DFT results

compound & symmetry & case & functional & remark & result \\
\hline
Cd1 Te3 Zn2 & Cc & - & bond-order (force field) & - & lowest zone-center optical phonon frequency (negative if imaginary) 53.12 1/cm \\
FeGaPb & F-43m & - & DFT-r2SCAN & not the ground state & calculated E_gap 0.00 eV \\
nickel digermanide (NiGe2) & I4/mcm & - & DFT-r2SCAN & - & mass per unit volume 7.884 g/cm3; average distance from each atom to its closest neighbor 2.527 Å; lattice parameter a 5.798 Å; unit-cell edge length c 5.112 Å; average Ge-site bond length (15 nearest neighbors) 2.906 Å \\
Nb1 Pt2 S5 Se1 & P3m1 & - & GFN1-xTB (tight binding) & doubtful: it relaxed to a cell whose proportions differ from the given one's by over 8% & volume per atom 16.5 Å³/atom \\
Pt3 W1 & Pm-3m & - & OFR2 & - & DOS within ~0.2 eV of EF 1.591 states/eV per atom; avg. Fermi velocity vF 2.883 10⁵ m/s \\
Ba1 La2 Pt8 Sr1 & Immm & - & BEEF-vdW & - & DOS within ~0.4 eV of EF 0.611 states/eV per atom \\
Ca1 Cu2 Pb2 Sc1 & P-3m1 & +1.5% (0001) biaxial strain & DFT-r2SCAN & - & volume per atom 22.3 Å³/atom \\
Hf3 O1 Ta1 & Pm-3m & under uniaxial strain of +4.5% in the [110] direction & AM05 & - & calculated E_gap 0.00 eV \\
As1 La1 S1 Sr1 & R3m & - & MACE-MPA-0 (machine-learned potential) & - & incompressibility 53 GPa \\
As1 Bi2 Ga1 In2 & Cm & - & PBEsol+D3(BJ) & - & DOS within ~0.2 eV of EF 0.409 states/eV per atom \\
TaCr2Mn & F-43m & +2.4% biaxial strain in the (111) plane, other dimensions held & DFT-r2SCAN & - & calculated E_gap 0.00 eV \\
LiCu2BiS4 & I-42m & - & DFT-PBEsol & - & DOS within ~0.2 eV of EF 0.458 states/eV per atom \\
As4 Cd1 Mg1 Si2 & I-4 & under uniaxial strain of -1.2% in the [110] direction & PBE0-1/3 & - & calculated E_gap 3.01 eV \\
In4P2AsSb & P3m1 & - & DFT-PBEsol & - & lowest zone-center optical phonon frequency (negative if imaginary) 29.36 1/cm \\
La1 Mg1 & Cmcm & - & MACE-MPA-0 (machine-learned potential) & doubtful: it relaxed to a cell whose proportions differ from the given one's by over 8%; without LO-TO splitting & highest Γ-point phonon frequency 226 1/cm \\
Cd3 Hg1 Te4 & P-43m & - & Stillinger-Weber (force field) & - & ΔE_mix vs. F-43m CdTe and F-43m HgTe 0.017 meV atom⁻¹ \\